First-principles data

According to r2SCAN+rVV10, SiH₂Cl₂ on hydroxylated β-phase Ga₂O₃(010), 5.8 terminal and 5.8 bridging OH per nm² (coverage 0.73 per nm², reacted: split into SiH2Cl (on O) and Cl (on Ga), 1 Si-Cl bond opened) (remark: not checked against measurements; other products may be lower) has an adsorption energy with surface reaction, referenced to the gas-phase molecule (exothermic negative) of -1.74 eV.

According to B2GP-PLYP-D3(BJ)//ωB97X-D3(BJ), the reaction MoOBr(g) + e⁻ → MoBr⁺(g) + O⁻(g) + e⁻ (remark: not checked against measurements) has a thermodynamic threshold (T = 0 K) of 12.95 eV.

At the PBEsol ΔSCF on r2SCAN+rVV10 geometries level, an F atom (in F6Mo; bonded to Mo, and to Ta of the surface; one of 4 alike) of reacted MoF6 (split into F5Mo (on N and Ta) and F (on Ta)) on TaN(100) (cubic, clean, distorted) (adsorbed at a surface density of 0.65 × 10¹⁴ per cm²) (remark: not checked against measurements; the thin slab distorts; the surface is metastable, as it has a lower form; the slab is probably too thin, so it may be 0.4 eV off; other products may be lower) shows a F 1s binding energy plus the adsorbate-free surface's work function minus the 1s binding energy of F bonded to Mo in gaseous MoF₆ of -4.80 eV.

At the DD-PBE0 on HSE06 geometries level, the silicon vacancy (V_Si) in sinoite (Si₂N₂O) (charge +1, spin 1/2, about C1 symmetry, nucleus: Si with 1 O at 1.64 Å and 3 N at 1.70 to 1.72 Å, 1.64 Å from the atom with the most spin) (remark: the state is in doubt) shows an integrated spin magnetization in the atom's Voronoi volume of -0.016 electrons.

At the r2SCAN+rVV10 level, one Ag atom on free-standing monolayer h-BN with a single B vacancy (at the transition state for passing through) shows an energy penalty for distorting the sheet of 1.46 eV.

According to HSE06 on r2SCAN geometries, an O atom (bonded to 1 In, 1 Ga and 1 Zn; 2.85 Å from the defect) at interstitial H (charge -1; as H on metal; nearest metals Zn at 1.6 Å, In at 2.1 Å, Zn at 2.1 Å, Ga at 3.0 Å and In at 3.2 Å) in a-InGaZnO₄ (low density, 4.75 g/cc) (remark: such values missed their lab check; a learned potential made the glass; usually not the lowest form at this charge) has an oxygen-17 quadrupolar coupling C_Q of 5.39 MHz.

According to RPBE, Ta substituting for Ru at the Σ3 (112)[1-10] symmetric tilt grain boundary in CsCl-type RuAl (1.15 solute atoms per nm²) (remark: not checked against measurements) has a lowest segregation energy relative to the same kind of site in bulk RuAl (negative if bound) of -0.68 eV.

At the B2GP-PLYP-D3(BJ)//ωB97X-D3(BJ) level, O atom elimination from Mo(O)HCl upon gas-phase electron capture to leave the MoHCl⁻ anion (remark: not checked against measurements) shows a thermodynamic threshold (T = 0 K) of 5.14 eV.

At the r2SCAN+rVV10 level, the reaction P=O + NH3 → P(NH2)-OH of one molecule with one P=O bond in borophosphosilicate glass with three B and two P to 14 Si (modelled as Si28B6P4O75) (at one 1.45 Å bond picked as typical, with the attacked P bonded to O at 1.45, O at 1.56, O at 1.56 and O at 1.58 Å, and the double bond's O to 1 P, at the transition state) (remark: the glass is a bond-switching model) shows a wavenumber of the imaginary mode with the remaining glass immobilised of 1358 cm⁻¹, a distance from the attacked P to the double bond's O of 1.56 Å, a distance between the attacked P and the N of the molecule of 1.86 Å, a N(molecule)–H(transferred) distance of 1.32 Å and a distance from the double bond's O to the transferred H of 1.22 Å.

According to rev-vdW-DF2, an ordered monolayer of the amine C10H6F17N (R-NH2 → RNH2*, R = 1H,1H,2H,2H-perfluorodecyl) on adsorbate-free monoclinic WO₃(001) surface (areal density 3.69 nm⁻², 2-molecule supercell) (remark: this kind of calculation missed its lab check; such changes were mostly too negative) has a work function change upon coating (vacuum level shift, no band bending) of -0.62 eV.

At the HSE06 (relaxed in HSE06) level, F_O in amorphous In-Ga-Zn-O (In:Ga:Zn = 1:1:4) (on a fourfold-coordinated O site with Zn neighbors at 1.94, 1.99, 2.01 and 2.02 Å in the defect-free host) (remark: a learned potential made the glass; not checked against measurements; one site in one model; may include the glass's own relaxation; in a larger cell the conduction band may take its electrons) shows a (1+/1-) CTL below the CBM of -0.74 eV.

According to ωB97M-V//ωB97X-D3(BJ), the reaction RhOBr⁺(g) → RhO(g) + Br⁺(g) (remark: not checked against measurements; a ground state's spin is unsure) has an energy of dissociation at 0 K of 4.54 eV.

At the LAK with a full core hole on r2SCAN geometries level, an O atom (neighbours Zn at 2.10 Å (which has 6 O), In at 2.11 Å (6 O), In at 2.20 Å (5 O), In at 2.28 Å (6 O)) in amorphous In-Ga-Zn oxide (In:Ga:Zn = 2:1:2) (defect-free, quenched sample 4, 1 eV broadening, energy scale calibrated to ZnO's measured peak) (remark: such values missed their lab check; a learned potential made the glass) shows an O K-edge absorption threshold (taken at a cross-section of 0.25 Mb) of 531.18 eV, an O K-edge XAS centroid (528–548 eV) of 538.19 eV, a X-ray absorption peak energy Ep (O K edge, 1st of 5 peaks) of 532.5 eV, a position of the 2nd of 5 oxygen K-edge absorption peaks of 535.1 eV, an O K-edge XAS peak energy E_peak (3rd of 5) of 537.3 eV and a position of the 4th of 5 absorption peaks at the O K edge of 539.3 eV.

At the r2SCAN-D4//ωB97X-D3(BJ) level, the reaction Si(OSiH₃)(g) + e⁻ → Si⁺(g) + SiH₃O⁻(g) + e⁻ (remark: not checked against measurements) shows a thermodynamic threshold (T = 0 K) of 10.24 eV.

At the r2SCAN+rVV10 level, initially bare Ru(0001), after adsorbing 15.9 Br per nm² (0.76 nm² cell) (remark: a rebuilt layer, which a real surface needn't reach) shows a mean net atomic charge (Bader) before modification, surface Ru that gains 1 added Br neighbors of -0.06 e, a mean net atomic charge (Bader) after modification, surface Ru with 1 added Br neighbors of 0.14 e, a mean interatomic distance, prior to modification, along the Ru–Ru back bonds that stay intact, for surface Ru binding 1 added Br of 2.652 Å and an avg. Ru-Ru back bond length, modified surface, intact bonds, surface Ru with 1 added Br of 2.639 Å.

At the HSE06 on r2SCAN geometries level, an In atom (bonded to 4 O; 3.79 Å from the defect) at an O vacancy (charge 0; the missing O was bonded to 2 In, 1 Ga and 1 Zn; nearest metals Ga at 1.3 Å, In at 2.0 Å, In at 2.4 Å, Zn at 2.5 Å and In at 3.5 Å) in amorphous oxide with a metal composition of In:Ga:Zn = 4:1:1 (remark: such values missed their lab check, which had only other elements; a learned potential made the glass; the sign means little, as η is near 1) shows a ¹¹⁵In NMR quadrupolar coupling parameter C_Q of -217 MHz.

At the DFT (LDA) level, planar-constrained hexagonal h-ZnO with 50% of the cations replaced by Cd (stress-free, Zn₂₄Cd₂₄O₄₈ SQS supercell, one configuration) (remark: not checked against measurements) shows a unit-cell dimension a of 3.576 Å and a cell parameter c of 4.581 Å.

At the r2SCAN+rVV10 level, CF₄ adsorbate on a dried a-SiO₂ slab with strained, exposed Si and 1.4 free OH groups/nm² (0.69 intact molecules per nm²) (remark: one small patch, and a learned potential made the glass; the surface is metastable, as it has a lower form) shows a q_ads (Bader, net) of -0.02 e and a VL shift upon adsorption of -0.01 eV.

At the B2GP-PLYP-D3(BJ)//ωB97X-D3(BJ) level, gaseous ScCp (name: (cyclopentadienyl)scandium) (remark: not checked against measurements) shows a vertical ionisation energy (VIE) of 5.50 eV, an AIE of 5.46 eV, a vertical EA of 0.53 eV, an adiabatic EA of 0.63 eV and an anion vertical electron detachment energy (VEDE) of 0.63 eV.

According to DFT (r2SCAN), an As DB [one Al, one Ga, one In back-bonded] near the Al₂O₃/As-terminated In₀.₅Ga₀.₅As(001) interface (1.0 Å into the In0.5Ga0.5As from interface 2, the lower As-terminated (001) face of In0.5Ga0.5As against Al2O3, total charge +1, reaction: As-H + H on an anion → bare As + H2) (remark: one path at one site in one model; the bonds that change differ from those named; an end point may not be fully relaxed; the path dips below its start; not checked against measurements) has a ΔE_rxn of 0.46 eV.

According to DFT-PBEsol, the band of the symmetric Mo-F stretch of F bonded to Mo (mixed with the Al-O stretch of OH bonded to two Al; bend of OH bonded to two Al; one mode per cell) at the reacting site after the step O-H* + MoF6 → O-MoF5* + HF on hydroxylated alpha-Al₂O₃ (0001) carrying 15.3 × 10¹⁴ bridging OH/cm² (cell area 1.4 nm²) (remark: such values missed their lab check in r2SCAN+rVV10; the product may have lower forms) has a harmonic vibrational wavenumber ν̃ of 680 cm⁻¹.

At the optB88-vdW//rev-vdW-DF2 level, an adlayer of CH3C on Pt(111) (1.29 nm² cell) shows an integral formation energy per adsorbate at 0.8 nm⁻², CH₄(g)/H₂(g) references of 0.83 eV, an integral formation energy per adsorbate at 3.1 nm⁻², CH₄(g)/H₂(g) references of 0.96 eV, an integral formation energy per adsorbate at 4.7 nm⁻², CH₄(g)/H₂(g) references of 1.09 eV, an integral formation energy per adsorbate at 6.2 nm⁻², CH₄(g)/H₂(g) references of 1.29 eV, an integral formation energy per adsorbate at 7.8 nm⁻², CH₄(g)/H₂(g) references of 1.52 eV and an integral formation energy per adsorbate at 8.6 nm⁻², CH₄(g)/H₂(g) references of 1.65 eV.

According to optB88-vdW//r2SCAN+rVV10, the reaction [C2H5S]* + HfCl4 → Cl* + [C2H5S]HfCl3 at a full inhibitor layer of ethanethiol (bound by EtSH → C2H5S* + ½ H2; 6.1 per nm²) on clean Cu(111) (1.48 nm² supercell) (remark: not checked against measurements; a lower path may exist; the top may be a constrained point on the way into the layer) has a TS energy relative to separated reactants of 0.83 eV.

According to r2SCAN on r2SCAN+rVV10 geometries, the reaction Si-H + H2 → Si-H + H2 of one molecule with one Si-H bond in a-Si:H (10% H, H₁₂Si₁₀₈ cell) (at one 1.49 Å bond picked as typical, with the attacked Si bonded to 1 H and 3 Si, and the leaving H to 1 Si) (remark: barely checked against measurements; a learned potential made the glass; other bonds change too; some cells of the glass have a lower form; probably about 0.2 eV too low, to judge by coupled cluster on molecules) has a TS energy (relative to the isolated molecule and bare glass) of 2.61 eV.

At the r2SCAN ΔSCF on HSE06 geometries level, a Hf atom (bonded to 5 O at 1.98 to 2.25 Å; 2.3 Å from the defect's centre; 2.0 Å into the amorphous HfO2 from the interface) at an O vacancy (charge +2; 3.1 Å into the amorphous HfO2 from the interface) in a stack of amorphous HfO2 on amorphous Al2O3 (remark: atoms' shifts narrowly missed their lab check; one small model of the interface; the frozen core made Hf's shifts 21% too large in test molecules) shows a Hf 4f XPS peak shift toward higher binding energy from the average position inside the amorphous HfO₂ before the defect is introduced of 1.17 eV.

According to ωB97M-V/SMD//B3LYP-D4 with no outer waters and a literature proton hydration energy, the aqueous equilibrium [TaF(OH)5]⁻ ⇌ [TaOF(OH)4]²⁻ + H⁺ (remark: this method missed its lab check; the method's mean absolute error on like measurements is 4.1 log units) has a pKa (25 °C) of 11.3 and a ΔrG° at 25 °C of 64.7 kJ/mol.

At the CCSD(T)//PBE0-D3(BJ) level, the gas-phase reaction Al(CH3O)Cl2 → Al(CH3O)Cl + Cl (remark: not checked against measurements) shows a molar enthalpy of reaction at 298 K of 485.9 kJ/mol.

According to HSE06 on r2SCAN geometries, an O atom (bonded to 4 Ga; 3.08 Å from the defect) at interstitial H (charge -1; as a hydroxyl; nearest metals Ga at 2.3 Å, Ga at 2.4 Å, In at 2.6 Å, Ga at 2.8 Å and Ga at 3.0 Å) in amorphous In-Ga oxide (In:Ga = 1:5) (remark: such values missed their lab check; a learned potential made the glass; metals trap two of the electrons, and in HSE06 such forms are almost never as stable as charge +1) has an oxygen-17 quadrupolar coupling C_Q of -4.32 MHz.

According to RPBE + harmonic transition-state theory on rescaled r2SCAN geometries and vibrations, Bᵢ migration in W (space group Im-3m) (B₂H₆/H₂ atmosphere at 1 bar per gas, treated as a dilute solid solution with no compound precipitation) (remark: the same calculation in r2SCAN missed its lab check on diffusivities) has a log₁₀ of the permeability Φ (atoms m⁻¹ s⁻¹) at 100 °C of -20.7, a log₁₀ of the permeability Φ (atoms m⁻¹ s⁻¹) at 400 °C of 0.8 and a log₁₀ of the permeability Φ (atoms m⁻¹ s⁻¹) at 800 °C of 10.9.

At the PBEsol on rescaled r2SCAN geometries level, a free-standing 0.69 nm thick (111) film of TiAl (space group P4/mmm) (indices of the four-atom cell, 3 atomic layers) (remark: functionals differ widely on its moments; another spin state competes) shows a density of states at the Fermi level of 1.20 states/(eV atom).

According to r2SCAN+rVV10//rev-vdW-DF2, the reaction MoCpN(CO)* → MoN(CO)* + (Cp)* on Mo(110) (remark: the same calculation in rev-vdW-DF2 missed its lab check; only an estimate, as no saddle converged) has a barrier height from the adsorbed reactant to the transition state of 1.53 eV.

At the LDA on r2SCAN+rVV10 geometries level, a free-standing (101) film of 6 cation layers cut from polar orthorhombic (Pca21) HfO2 (polar axis c, with 3 H2O taken up on each face and 1 × (H⁺ taken off on the positive face and H⁺ added on the negative face) per 36 Å² cell) (remark: not checked against measurements) shows a surface energy per unit area (mean of both faces, relative to the crystal and free H2O at 0 K) of -0.47 J/m², an E_rel w.r.t. monoclinic P21/c bulk and H₂O(g) at 0 K of -127.7 meV per cation, an E_rel of the parent crystal (reference: bulk monoclinic P21/c) of 48.6 meV per cation and a H₂O uptake energy per cell with respect to the clean slab (negative values favor uptake) of -12.082 eV.